DFT-PBE gives cubic inverse perovskite Ca3GeO (remark: doubtful) a shear modulus (Hill average) of 48.54 GPa, a Young's modulus (Hill average) of 113.3 GPa, an elastic constant C11 of 117.5 GPa, an elastic constant C12 of 26.35 GPa, an elastic constant C44 of 50.63 GPa and a Poisson's ratio (Hill average) of 0.167. PET-OMat-S+D3(BJ) (machine-learned potential) predicts that Ge substituting for Ga (next to 1 Ga and 3 Se) in Ga2SeS (P-6m2) (1 in 16) has a substitution energy of 1.01 eV. DFT-PBEsol gives a (100)-cut slab of PdNiGe2 (about 9 Å thick, orientation given in the ordered crystal's axes, with iridium in place of the outermost nickel) a work function of 4.82 eV. r²SCAN0 gives Sc4InAlGa2N8 (P2/m) a calculated band gap of 3.06 eV.